formula  case  method  remark  reverse barrier [eV]
otherwise H-covered Si(001)-2×1  reaction BH3(g) → BH2* + H* (dissociative adsorption) at the two atoms of one dimer (bare Si and bare Si), 2.36 nm² cell  HSE06-D3(BJ)//r2SCAN+rVV10 with a CCSD(T) cluster correction  r2SCAN+rVV10 missed its lab check on barriers; a higher saddle may lie on the way; the saddle covers only a later part of the step; the saddle covers only part of the step  0.10
hydroxylated α-quartz SiO$_{2}$(0001) (9.7 geminal silanols/nm²)  etch step (*O)2SiF2 + CH3F(g) → (*O)SiF3 + *OCH3 (CH3F breaking the Si-O back bond), 1.44 nm² cell  RPBE//r2SCAN+rVV10  r2SCAN+rVV10 missed its lab check on barriers  1.12